Ti₂TaNi₆Pt₃ (space group Pmm2)
functional: LDA
lattice constant a: 3.714 Å
lattice constant b: 3.725 Å
lattice constant c: 10.80 Å